A-type Y<sub>2</sub>O<sub>3</sub> (P-3m1, trigonal), +2% (11-20) biaxial strain by PBEsol → out-of-plane strain ε<sub>⊥</sub> for the (11-20) orientation -1.839 %
TaRe (Cmmm, orthorhombic), [010] axis strained uniaxially by -0.5% by PBE → mean atomic volume 16.3 Å^3/atom